DFT results

Compound; Symmetry; System; Method; Calculated maximum bandgap in the neighbourhood of the Fermi energy [eV]; Calculated highest occupied to lowest unoccupied eigenvalue gap [eV]
ZnInScSe3; Cmcm; neutral indium monovacancy, cell size N_atoms = 36; r2SCAN meta-GGA; 1.482; 0.000